Computed values

When a (001)-oriented surface of monoclinic Ti5O2 (C2/c) (5.4 Å film) is calculated with r2SCAN meta-GGA, the surface formation energy is 2.13 J/m2.
We ran PET-OMat-S (machine-learned potential) on monoclinic Cs2NbBr2I4 (C2/m) (remark: without LO-TO splitting) and found that its highest optical phonon frequency at Γ is 230 cm-1.
When indium at the magnesium position (In_Mg) (site 2 of 3) in tetragonal BaMg6Ag2 (P4/mmm) (8.33% In) is calculated with r2SCAN meta-GGA, the N(E) within ~0.4 eV of E_F is 0.463 states/eV per atom.
When a (001)-oriented surface of tetragonal SrMg4Ag2 (P4_2/mnm) (4.6 Å film) is calculated with r2SCAN meta-GGA, the ⟨d_NN⟩ is 2.829 Å, the geometric slab thickness excluding atomic radii is 2.353 Å and the min. internuclear distance is 2.753 Å.
When gallium at the arsenic position (Ga_As) (4-fold site) in tetragonal BaCo6As4 (I4/mmm) (1 in 16) is calculated with optPBE-vdW, the N(E) within ~0.4 eV of E_F is 0.808 states/eV per atom.
We ran HSE06 hybrid DFT on mercury at the gallium position (Hg_Ga) in tetragonal ordered In0.25Ga0.5Al0.25Sb (P-42m) (1 in 8) and found that its computed maximum bandgap in the neighbourhood of the Fermi energy is 0.637 eV and its computed ε(lowest unoccupied) − ε(highest occupied) is 0.000 eV.
We ran HSE06 hybrid DFT on a (100)-oriented surface of tetragonal Au2Cu2SnBi (I4mm) (8.4 Å film) and found that its E_vac − E_F is 4.34 eV.
When Cd substituting for Zn in Mg3PtPd2Zn3 (P-62m) (1 in 9) is calculated with r2SCAN+SOC (remark: doubtful: it includes the strain energy of another functional's geometry), the energy of substitution is 0.13 eV.
When neutral platinum on the tungsten site (Pt_W) in tetragonal Nb6WPt (I4/mmm) (32-atom cell, from the pure elements) is calculated with HSE06 hybrid DFT (remark: doubtful: it includes the strain energy of another functional's geometry), the formation enthalpy is -1.34 eV.
When a (001)-oriented surface of orthorhombic MgTi4N5 (Immm) (14.9 Å film) is calculated with HSE06 hybrid DFT (remark: doubtful: it includes the strain energy of another functional's geometry), the surface formation energy is 3.14 J/m2.
When a neutral selenium monovacancy (V_Se) (next to 1 Cd and 3 Zn) in tetragonal ordered Cd0.125Hg0.125Zn0.75Se (P-42m) (32-atom cell) is calculated with DFT (PBEsol), the computed maximum bandgap in the neighbourhood of the Fermi energy is 1.190 eV and the computed ε(lowest unoccupied) − ε(highest occupied) is 1.190 eV.
When the (100) surface of SrPd2GaSi (P4/nmm) (8.6 Å film) is calculated with r2SCAN meta-GGA, the E_vac − E_F is 3.56 eV.